Computed values

| Crystal | Symmetry | observed | Method | Result |
|---|---|---|---|---|
| La3AuO4 | P4/mmm | - | r2SCAN | density 7.06 g/cm³; energy above competing phases 77 meV/atom; cohesive energy 6.44 eV/atom |
| NaB9As2P8 | C222 | - | PBEsol | density 3.35 g/cm³; energy above competing phases 27 meV/atom |
| Ba3GaN3 | Cmcm | - | r2SCAN | density 5.71 g/cm³; energy above competing phases 62 meV/atom; cohesive energy 3.97 eV/atom |
| Y2WN2 | P4/nmm | - | r2SCAN | density 8.64 g/cm³; energy above competing phases 103 meV/atom; cohesive energy 6.62 eV/atom; states at Fermi level 0.17 per eV per atom |
| Cs6ICl5 | P4/mmm | - | r2SCAN+rVV10 | density 4.23 g/cm³; energy above competing phases 13 meV/atom; cohesive energy 3.30 eV/atom |
| Mg3Pt4Au2Ga2Bi | I4/mmm | - | r2SCAN | density 12.89 g/cm³; energy above competing phases 62 meV/atom; cohesive energy 4.16 eV/atom; states at Fermi level 0.27 per eV per atom |
| Zn23Be2S24 | P1 | - | r2SCAN | density 4.07 g/cm³; energy above competing phases 38 meV/atom; cohesive energy 3.24 eV/atom |
| RbMoO(PO4)Cl | P4/nmm | - | r2SCAN+U | density 3.43 g/cm³; energy above competing phases -14 meV/atom |
| Zr9Pb2Sn2C6 | C2/m | - | r2SCAN | density 7.87 g/cm³; energy above competing phases 39 meV/atom; cohesive energy 6.58 eV/atom; states at Fermi level 0.27 per eV per atom |
| Ba2Pa2Hf2SbN6 | I4/mmm | - | r2SCAN+rVV10 | density 9.09 g/cm³; cohesive energy 6.51 eV/atom; states at Fermi level 0.03 per eV per atom |
| CsLa27As26 | Pm-3m | - | r2SCAN+rVV10 | density 6.87 g/cm³; energy above competing phases 352 meV/atom; cohesive energy 5.02 eV/atom; states at Fermi level 0.36 per eV per atom |
| MoS2 | P-62c | MoS2 (molybdenite, P63/mmc): density 4.9 g/cm³ | rev-vdW-DF2 | density 4.75 g/cm³; energy above competing phases 13 meV/atom |
| CuSbS2 | P3m1 | CuSbS2 (orthorhombic, Pnma): density 4.98 g/cm³ | r2SCAN | density 5.03 g/cm³; cohesive energy 3.30 eV/atom |
| MgSc4In5Te10 | C2/m | - | r2SCAN+rVV10 | density 5.74 g/cm³; energy above competing phases 34 meV/atom; cohesive energy 3.77 eV/atom; states at Fermi level 0.11 per eV per atom |
| Sc2Ni2SnTe | I-42d | - | r2SCAN+rVV10 | density 6.73 g/cm³; energy above competing phases -43 meV/atom; cohesive energy 4.93 eV/atom |
| NaLi2Sc4W3Mo2Co2 | P4/mmm | - | PBEsol | density 6.99 g/cm³; energy above competing phases 56 meV/atom; states at Fermi level 0.60 per eV per atom |
| Na2LiCN2 | P4/nmm | - | r2SCAN+rVV10 | density 1.63 g/cm³; energy above competing phases 50 meV/atom; cohesive energy 4.06 eV/atom; states at Fermi level 0.11 per eV per atom |
| CdZn3O4 | P21 | - | r2SCAN+rVV10 | density 6.10 g/cm³; energy above competing phases 35 meV/atom; cohesive energy 3.74 eV/atom |
| AgTaS3 | Cmcm | AgTaS3 (phase not stated): density 6.82 g/cm³ (orthorhombic, layered) | r2SCAN+rVV10 | density 6.97 g/cm³; energy above competing phases -29 meV/atom; cohesive energy 4.96 eV/atom; states at Fermi level 0.02 per eV per atom |
| Ba2PI | R-3m | density 4.48 g/cm³ (anti-α-NaFeO2 type) | r2SCAN+rVV10 | density 4.50 g/cm³; energy above competing phases -84 meV/atom; cohesive energy 4.07 eV/atom |
| TaWB2 | Pmc21 | - | r2SCAN | density 14.90 g/cm³; energy above competing phases 8 meV/atom; cohesive energy 7.68 eV/atom; states at Fermi level 0.36 per eV per atom |
| columbite-type NiNb2O6 | - | - | r2SCAN+U | density 5.61 g/cm³; energy above competing phases -41 meV/atom |
| Mg7In2 | P-31m | - | r2SCAN | density 3.24 g/cm³; energy above competing phases 51 meV/atom; cohesive energy 1.91 eV/atom; states at Fermi level 0.33 per eV per atom |
| CsRbBa2Hf2Ta2O12 | Cmcm | - | r2SCAN | density 7.87 g/cm³; energy above competing phases 45 meV/atom; cohesive energy 6.63 eV/atom |